* hydroxylated (-111) surface of monoclinic HfO2 with 2.3 terminal and 2.3 bridging OH groups per nm², C atom (in C16H41HfN4; bonded to 2 H, N and C; C-N 1.48 Å, C-C 1.52 Å; one of 3 alike) of reacted Hf(NEt2)4 (turned into C16H41HfN4 (with H from the slab, on O)), adsorbate coverage of 0.57 per nm²: r2SCAN ΔSCF on r2SCAN+rVV10 geometries (remark: its lab check passed, but had no case like this; other products may be lower) core-level C 1s binding energy (from the vacuum level of the adsorbate-free surface, calibrated to one measured line) 290.60 eV
* aqueous Ge–Ge bond scission in the Ge model cluster Ge(OH)2F–GeH3 by HF, 3 additional explicit water molecules, 1 M etchant, associative mechanism: ωB97M-V/SMD//B3LYP-D4 (remark: this method missed its lab check; ωB97M-V's barriers for Ge and SiGe are far above those from measured etch rates) gas-phase electronic part of the Gibbs energy barrier at 25 °C 123.0 kJ/mol, continuum solvation part of the Gibbs energy barrier at 25 °C -1.6 kJ/mol, zero-point part of the Gibbs energy barrier at 25 °C 3.2 kJ/mol, thermal enthalpy part of the Gibbs energy barrier at 25 °C -0.9 kJ/mol, entropic (-TΔS) part of the Gibbs energy barrier at 25 °C 51.6 kJ/mol
* HfZrO4 (Pc), Ag on Hf's site, polar orthorhombic phase, Hf and Zr in alternate (001) planes, charge 0, spin 1/2, about C1 symmetry, nucleus: Zr with 7 O at 2.09 to 2.26 Å, 2.09 Å from the atom with the most spin: PBEsol on HSE06 geometries (remark: not checked against measurements) quadrupole coupling eQVzz/h of ⁹¹Zr -33.8 MHz
* C-type yttrium oxide, aluminum substituting for yttrium paired with nitrogen substituting for oxygen (Al_Y–N_O), charge 0, spin 1/2, on the Y site with 6 O at a mean 2.28 Å, about C1 symmetry, nucleus: Y with 5 O at 2.17 to 2.36 Å and 1 N at 2.56 Å, 2.56 Å from the atom with the most spin: HSE (remark: the isotropic part lacks core polarization) isotropic ⁸⁹Y hyperfine coupling a -12.5 MHz, axial ⁸⁹Y hyperfine coupling b (A∥ = a + 2b) -3.72 MHz
* aqueous oxidation of the Si-H bond of SiH(CH3)2-H (a cluster model of hydrogen-rich SiC or SiCO) by HO2⁻, +3 explicit H2O, 1 M etchant, 1-step oxidation: B3LYP-D4/C-PCM (remark: this method missed its lab check) Gibbs energy rise at 25 °C (between the two points that set ωB97M-V's barrier) 92.6 kJ/mol
* cubic boron arsenide (F-43m, no. 216), silver substituting for boron (Ag_B), each chemical potential set to the energy per atom of the pure element: r2SCAN with HSE06 band edges (remark: not checked against measurements) formation energy with Fermi level in mid gap 4.20 eV, most stable charge with Fermi level in mid gap 0.00 e
* Ta,N-codoped polar orthorhombic Hf0.5Zr0.5O2 (Pca2₁) with Ta on 12.5% of cation sites and N on 6.25% of anion sites, unstressed, one Hf14Zr14Ta4O60N4 special quasi-random structure, single-domain, long axis labelled 1, positive 3 along the polarization relative to the fluorite parent phase: HSE (remark: not checked against measurements) piezoelectric constant e33 -1.21 C/m², piezoelectric constant e31 -2.29 C/m², piezoelectric constant e32 -1.67 C/m², piezoelectric constant e15 -0.42 C/m², piezoelectric constant e24 0.64 C/m²
* CaF2 (Fm-3m), interstitial F, net spin 0 μB at charge +1 and 1 μB at charge 0: DD-r2SCAN (remark: the spin is unsure; may be a broken-symmetry spin state) mass-weighted displacement ΔQ between the charge states (+1/0) 9.86 amu^½ Å, largest displacement of an atom between the charge states (+1/0) 1.73 Å
* vapor-phase conversion of Rh(CH3)2Cl and Al(CH3)3 into Rh(CH3)3 and Al(CH3)2Cl by exchange of ligands: collision theory for hard spheres 5 Å across (remark: not checked against measurements; no saddle was found, and the real rate may be far lower; one step's saddle wasn't found in DFT) log10 of an upper bound on the rate constant in cm³ molecule⁻¹ s⁻¹ (100 °C, high-pressure limit) -9.5, log10 of an upper bound on the rate constant in cm³ molecule⁻¹ s⁻¹ (200 °C, high-pressure limit) -9.5, log10 of an upper bound on the rate constant in cm³ molecule⁻¹ s⁻¹ (300 °C, high-pressure limit) -9.4, log10 of an upper bound on the rate constant in cm³ molecule⁻¹ s⁻¹ (400 °C, high-pressure limit) -9.4
* cubic indium phosphide (F-43m, no. 216), oxygen substituting for phosphorus paired with a phosphorus antisite on the indium site (O_P–P_In), charge +3, C3v symmetry, local vibrational mode: the 5th highest of 5 found about its light atoms, 2-fold degenerate, in a phonon gap: r²SCAN (remark: its lab check passed, but had no case like this) harmonic wavenumber 245 cm-1, harmonic wavenumber (¹⁸O in place of ¹⁶O at the defect's O) 242 cm-1
* 4H-silicon carbide (P63mc, no. 186), fluorine substituting for carbon paired with vanadium substituting for silicon, 4H structure, spin-1 center with net charge 0, h site of the Si sublattice and k site of the C sublattice, roughly Cs symmetry: PBEsol on HSE06 geometries net spin on all the C atoms 0.04 electrons, net spin on all the F atoms 0.06 electrons, net spin on all the Si atoms 0.22 electrons, net spin on all the V atoms 1.68 electrons
* α-cristobalite SiO2(101) slab bearing 4.9 single silanols (≡Si-OH) per square nanometer of surface, band of the Hf-H stretch of HfH bonded to two Cl and two O (one mode per cell) at the reacting site after the step O-HfCl3* + H2 → O-HfHCl2* + HCl (earlier: HfCl4 binds at O-H and loses Cl as HCl), 1.6 nm² surface cell: rev-vdW-DF2 (remark: the product may have lower forms) mean length of the stretching bonds 1.855 Å